First-principles data

| crystal | system | method | remark | result |
|---|---|---|---|---|
| otherwise H-covered Si(001)-2×1 with unrebonded SB steps | reaction GeCl2(g) → GeCl2* (addition to dangling bonds; the Ge atom bridges the two sites) at two neighbouring atoms of a step's edge (bare Si and bare Si), 4.73 nm² cell | r²SCAN+rVV10 | not checked against measurements; one of the step's bonds has already formed | reactant adsorption energy (negative if bound) -1.35 eV |
| (101) surface of α-cristobalite SiO$_2$ with 4.9 fluorine atoms per square nanometer | etch step (*O)3SiF + CHF3(g) → (*O)2SiF2 + *OCHF2 (CHF3 breaking the Si-O back bond), simulation box with 1.63 nm² in-plane area | HSE06-D3(BJ)//r²SCAN+rVV10 with a CCSD(T) cluster correction | not checked against measurements | E$_{ads}$ of the reactant (negative if bound) -0.19 eV; reaction energy ΔE$_r$ (product relative to isolated reactants) 0.57 eV |